With DFT-PBEsol, we obtain for neutral Li in an interstitial position in monoclinic HfZr2GeO8 (space group Pm) (24-atom host supercell) a maximum atomic displacement in the host lattice of 0.348 Å.
With DFT-PBEsol, we obtain for neutral Cu in an interstitial position in γ-indium sesquiselenide (space group P61) (30-atom host supercell) a maximum atomic displacement in the host lattice of 0.673 Å.
Calculations on a neutral Sn interstitial in SnSSe (space group P3m1) (36-atom cell) with PBE+D3(BJ) yield a maximum atomic displacement in the host lattice of 0.383 Å.
Calculations on neutral H in an interstitial position in bcc elemental iron (32-atom host supercell) with DFT-PBEsol yield a maximum atomic displacement in the host lattice of 0.079 Å.
With DFT-r2SCAN, we obtain for neutral H in an interstitial position in rhombohedral ordered AlAs0.5Sb0.5 (space group R3m) (28-atom host supercell) a maximum atomic displacement in the host lattice of 0.485 Å.
Calculations on neutral H in an interstitial position in orthorhombic Hf3NbO8 (space group Pmm2) (24-atom host supercell) with DFT-PBE yield a maximum atomic displacement in the host lattice of 0.618 Å.
With DFT-PBE, we obtain for a neutral native F interstitial in rhombohedral rubidium hexafluorobismuthate (RbBiF6) (space group R-3) (24-atom supercell at +2% (0001) epitaxial strain) a maximum atomic displacement in the host lattice of 0.812 Å.
With DFT-PBEsol, we obtain for a neutral vacant O site (next to 2 Cu) in monoclinic Na3Cu5O4 (space group Cm) (24-atom host supercell) a maximum atomic displacement in the host lattice of 0.216 Å.
Calculations on a neutral native Te interstitial in monoclinic Bi2Sb2Se3Te3 (space group Cm) (30-atom host supercell) with PBE+D3(BJ) yield a maximum atomic displacement in the host lattice of 1.077 Å.
With DFT-PBE, we obtain for neutral O in an interstitial position in rock-salt zirconium(III) nitride (32-atom host supercell) a maximum atomic displacement in the host lattice of 0.292 Å.
With DFT-PBE, we obtain for a neutral vacant O site (site 3 of 4) in monoclinic ordered Hf0.5Zr0.5O2 (space group P21/m) (24-atom host supercell) a maximum atomic displacement in the host lattice of 0.113 Å.
Calculations on a neutral native Br interstitial in cubic rubidium hexabromoantimonate(IV) (Rb2SbBr6) (space group Fm-3m) (36-atom host supercell) with DFT-PBEsol yield a maximum atomic displacement in the host lattice of 1.210 Å.